formula, space group, system, functional, remark, calculated energy gap of the photodiode's absorbing layer [eV]
Hf2O(PO4)2, No. 64, "wavelength: 248, thickness: 2000, diameter: 80, bias: 5, gap: HSE06, bands: semilocal", "HSE06, with r2SCAN's spin-orbit correction", -, 6.70
MgZn4O5, P3m1, -, "HSE06, without spin-orbit coupling", -, 2.73
BeZnSi2P4, No. 121, "wavelength: 940, thickness: 600, diameter: 5, bias: 1.2, gap: HSE06, bands: hse06", "HSE06, without spin-orbit coupling", -, 1.55
AsPO5, No. 19, -, "HSE06, with r2SCAN's spin-orbit correction", -, 4.50
ordered GaSe0.5S0.5, No. 164, -, "HSE06, with r2SCAN's spin-orbit correction", -, 2.12
HgCd2Te3, No. 44, -, "HSE06, with r2SCAN's spin-orbit correction", -, 0.86
Na4PbO4, No. 63, "wavelength: 213, thickness: 1200, diameter: 40, bias: 3, gap: HSE06, bands: semilocal", "HSE06, with r2SCAN's spin-orbit correction", -, 2.90
SiTeS, P21/c, -, "HSE06, with r2SCAN's spin-orbit correction", -, 2.65
CeTeO5, C2/c, -, "HSE06, with r2SCAN's spin-orbit correction", -, 3.03
TlTeI3, P21/c, "wavelength: 355, thickness: 2000, diameter: 50, bias: 3, gap: HSE06, bands: semilocal", "HSE06, with r2SCAN's spin-orbit correction", -, 1.67
Ho2S3, No. 62, -, "HSE06, without spin-orbit coupling", 4f levels left out, 1.17
monoclinic Dy2O3, No. 12, -, "HSE06, without spin-orbit coupling", 4f levels left out, 5.56